compound  symmetry  system  functional  remark  result
carbon (C)  Fd-3m, cubic  substitutional tin complexed with substitutional beryllium, charge +1, spin 1/2, about Cs symmetry, nucleus: Sn with 6 C at 1.97 to 2.28 Å and 1 Be at 2.08 Å, part of the defect, 2.0 Å from the atom with the most spin  PBEsol on HSE06 geometries  the isotropic part lacks core polarization  isotropic ¹¹⁹Sn hyperfine coupling constant A_iso 318 MHz; anisotropic part (A∥ − a)/2 of the ¹¹⁹Sn hyperfine interaction -68.1 MHz
aqueous oxidation of the Si-H bond of Si(OH)3-H by H2O2 with F⁻  -  3 further explicit waters, etchant at 1 mol/L, its parts already together, multistep oxidation  ωB97M-V/C-PCM//B3LYP-D4  this method missed its lab check; probably too high, as this functional overestimates saddles with a long O-O bond  G_rel of TS2 (H–O formation + Si–H scission + O–O scission + H transfer, 25 °C, zero at isolated reactants) 93.0 kJ/mol
sphalerite-structure Al0.75Sc0.25N:(Mg,Zr) with 4.17 at.% Mg and 4.17 at.% Zr relative to all cations  -  stress-free, one quasi-random Al32Sc12Zr2Mg2N48 cell  HSE06 on r2SCAN+rVV10 geometries  this method missed its lab check  calculated bandgap (counting any defect levels) 3.7 eV
rhombohedral perovskite lanthanum aluminium oxide  -  hydrogen interstitial defect complexed with a hydrogen interstitial defect, charge 0, Ci symmetry, local vibrational mode: the 4th highest of 5, mainly a rattling of the whole H2 molecule  DFT-r2SCAN  -  kinetic energy distribution (KED) fraction for one of the two H atoms in the defect 0.46; mode kinetic energy fraction on the second of the defect's two H atoms 0.46; vibration angle from the c-axis for the other defect H atom 51 deg
the reaction (CH3)2NNH2* → N(CH3)2* + NH2* on Ru(0001) precovered with 5.9 Cl per nm²  -  1.02 nm² cell  harmonic transition-state theory on r2SCAN+rVV10//rev-vdW-DF2  the same calculation in rev-vdW-DF2 missed its lab check on clean surfaces' barriers; any barrier to entering the layer is left out; may be too fast, as any rise to the separated fragments isn't counted  log10 of the reactive sticking probability at 300 °C, assuming no blocking by the layer 0.0
Al_Zr near the a-ZrO2/a-Al2O3 interface  -  4.7 Å into the amorphous ZrO2 from interface 1, at a site bonded to 6 O, Fermi level at the VBM of amorphous ZrO2, against fcc Al and hcp Zr  DFT-HSE06  one site in one model; a hybrid's energy for a metal is a doubtful reference; not checked against measurements  formation energy (q = 0) 4.52 eV; formation energy (q = -1) 5.35 eV
hydrogen-terminated germanium (110) with one Ge-H bond per top-layer atom  -  etch step (*Ge)(*GeH)2GeH + NH3(g) → (*GeH)2GeH(NH2) + *GeH (NH3 breaking the Ge-Ge back bond), 1.36 nm² cell  HSE06-D3(BJ)//r2SCAN+rVV10  not checked against measurements  E_ads = E(surface + reactant) − E(surface) − E(reactant) -0.16 eV; reaction energy from separated reactants to product 0.94 eV; ΔE_r for the best of the sites examined (separated reactants to product) 0.88 eV
molybdenum mononitride (MoN)  Pnma, orthorhombic  gold diffusing interstitially, axes b < c < a  DFT-r2SCAN  -  Bader charge on Au at the saddle point -0.27 e; Au magnetic moment at the saddle point 0 Bohr magnetons; relaxation volume at the saddle point 29.2 Å3; nearest gold-nitrogen distance at the transition state 1.95 Å; nearest gold-molybdenum distance at the transition state 2.35 Å
the reaction Ti(C6H6)2* → Ti(cyclo[CCHCHCHCHCH])(C6H6)* + H* on Si-terminated C54-TiSi2(111) precovered with 3.9 N(CH3)2 per nm²  -  1.82 nm² cell  harmonic transition-state theory on optB88-vdW//rev-vdW-DF2  the same calculation in rev-vdW-DF2 missed its lab check on clean surfaces' barriers; the surface itself rearranges; the layer rearranges into a higher form than its reference, and a lower one may exist; the search may have missed a lower arrangement of the layer; may be too fast, as any rise to the separated fragments isn't counted  log10(k_1/s⁻¹), forward step, T = 200 °C -6.8; log10(k_1/s⁻¹), forward step, T = 300 °C -3.8; log10(k_1/s⁻¹), forward step, T = 400 °C -1.6; log10 of the reactive sticking probability at 300 °C, assuming no blocking by the layer -14.4
monoclinic HfO2  P21/c  Y on Hf's site next to interstitial H, charge -1, spin 1/2, about C1 symmetry, nucleus: Hf with 7 O at 2.05 to 2.23 Å, 3.34 Å from the atom with the most spin  r2SCAN on HSE06 geometries  hardly checked against measurements for such a metal; this charge is never the stable one; the orbital term is left out, and may be large; the isotropic part lacks core polarization  isotropic hyperfine coupling constant of ¹⁷⁷Hf 12.4 MHz; ¹⁷⁷Hf anisotropic hyperfine parameter b (A∥ = a + 2b) -0.85 MHz
InAl3P4  P-43m  Zr on Al's site, an ordered alloy  DFT-r2SCAN  -  unpaired-electron count n_unp at a net charge of +1 0.0; unpaired-electron count n_unp at a net charge of 0 1
Zn substituting for Si at the (011) twin boundary in MnP-type NiSi  -  most stable site, one solute atom per 0.66 nm²  DFT-r2SCAN  -  distance between the zinc solute and its closest nickel neighbor 2.38 Å; distance between the zinc solute and its closest silicon neighbor 2.61 Å; Q_Bader(Zn solute) 0.32 e; atomic volume of the Zn solute (Voronoi) 13.3 Å3
the aqueous cleavage of the Si-N bond of Si(NH2)2(OH)-NHSiH3 (a cluster model of silicon nitride) by HF with acetic acid  -  3 further explicit waters, etchant at 1 mol/L, its parts already together, associative path  LC-ωPBE-D3(BJ)/SMD//B3LYP-D4  this method missed its lab check  ΔG of TS1 for Si-F bond formation at 25 °C with respect to the separate reactants -3.7 kJ/mol
single interstitial Ir atom in a-Si4O5N2  -  charge 0, mean over cells' lowest sites  DFT-r2SCAN  this method missed its lab check; a learned potential made the glass  minimum interatomic distance to Ir 1.94 Å
gallium mononitride (GaN)  -  manganese at the gallium position complexed with germanium at the gallium position, charge +1, spin 2, about C1 symmetry, nucleus: Ga with 4 N at 1.94 to 1.97 Å, 3.18 Å from the atom with the most spin  DD-PBE0 on HSE06 geometries  the isotropic part lacks core polarization  ⁶⁹Ga isotropic hyperfine coupling 18.1 MHz; Ga-69 dipolar hyperfine constant A_dip (A∥ = A_iso + 2A_dip) 1.31 MHz
amorphous In-Ga-Zn oxide (In:Ga:Zn = 1:1:4)  -  In atom (neighbours O at 2.03, 2.15, 2.19 and 2.25 Å; H at 1.78 Å; nearest metal Zn at 3.00 Å; 1.78 Å from the defect) at an O vacancy holding two H (charge 0; as two H on metals; the missing O was bonded to 1 In, 1 Ga and 2 Zn; nearest metals Ga at 1.8 Å, Zn at 2.1 Å, In at 2.4 Å, Zn at 2.6 Å and Ga at 3.3 Å)  DFT-r2SCAN  such values missed their lab check, which had only other elements; a learned potential made the glass  C_Q (e²qQ/h) of ¹¹⁵In -410 MHz; η (EFG) 0.82